| crystal | case | functional | remark | ε(−2/−3) − E_v [eV] | E_c − ε(−2/−3) [eV] |
|---|---|---|---|---|---|
| monoclinic HfO2 | palladium dopant on a hafnium site, μ_tot(q = -2) = 0 μB, μ_tot(q = -3) = 1 μB | HISS | this method missed its lab check | 4.98 | 1.59 |